Q: What does r2SCAN give for an In atom (neighbours O at 2.10, 2.15, 2.26 and 2.49 Å; H at 2.44 Å; nearest metal Zn at 2.72 Å; 2.27 Å from the defect) with the most spin in its sphere at an O vacancy holding one H (charge 0; as H on metal; the missing O was bonded to 1 In, 1 Ga and 1 Zn; nearest metals Ga at 1.7 Å, Zn at 2.2 Å, In at 2.3 Å, Ga at 2.8 Å and Ga at 3.3 Å) in amorphous InGaZnO4 with a low mass density of 5.53 g cm⁻³ (remark: not checked against measurements; a learned potential made the glass; it may ionize in a larger cell; this method's Ga and In couplings were 30 to 70% too small in two measured radicals; the isotropic part lacks core polarization; this form is never the stable one in HSE06)?
A: The isotropic ¹¹⁵In hyperfine coupling is 6878 MHz, the principal ¹¹⁵In hyperfine value (smallest in size) is 6826 MHz, the principal ¹¹⁵In hyperfine value (middle in size) is 6828 MHz and the principal ¹¹⁵In hyperfine value (largest in size) is 6978 MHz.